- Mg2Ir5GaB2 (P4/mbm): r2SCAN meta-GGA density 14.15 g/cm³, energy above competing phases -88 meV/atom, cohesive energy 6.01 eV/atom, states at Fermi level 0.22 per eV per atom
- zincblende Sn$_{0.5}$Ge$_{0.5}$: r2SCAN meta-GGA density 5.52 g/cm³, energy above competing phases 30 meV/atom, cohesive energy 3.54 eV/atom, states at Fermi level 0.00 per eV per atom